According to rev-vdW-DF2 on r2SCAN+rVV10 geometries, one Nb adatom on free-standing graphene with an alternating N,O rim-substituted divacancy (4 substituted sites) (remark: not checked against measurements; leaving the opening costs more) has a trans-sheet penetration energy barrier measured from the deepest adsorption or binding site of 2.89 eV. According to rev-vdW-DF2 on r2SCAN+rVV10 geometries, single V atom on freestanding 1T-TiS<sub>2</sub> monolayer with two S vacancies at nearest sites on opposite faces (remark: not checked against measurements; the empty opening is metastable; assumes that the spin changes freely; a lower state that displaces an atom of the sheet isn't counted) has a trans-sheet penetration energy barrier measured from the deepest adsorption or binding site of 1.29 eV. At the rev-vdW-DF2 on r2SCAN+rVV10 geometries level, Nb adatom on a free-standing GaSe monolayer containing a single top-layer Se vacancy (remark: not checked against measurements; assumes that the spin changes freely; leaving the opening costs more) shows a trans-sheet penetration energy barrier measured from the deepest adsorption or binding site of 3.70 eV. At the rev-vdW-DF2 on r2SCAN+rVV10 geometries level, Hf adatom on a free-standing GaS monolayer containing a single top-layer S vacancy (remark: not checked against measurements; assumes that the spin changes freely; leaving the opening costs more; a lower state that displaces an atom of the sheet isn't counted) shows a trans-sheet penetration energy barrier measured from the deepest adsorption or binding site of 2.66 eV. At the rev-vdW-DF2 on r2SCAN+rVV10 geometries level, one H atom on freestanding graphene with a di-vacancy (remark: r2SCAN+rVV10 missed the one such barrier measured; only between two bound sites, not for getting free; leaving the opening costs more; partly strain, at r2SCAN+rVV10's lattice constant) shows an E<sub>pen</sub> from the most stable site of 0.05 eV.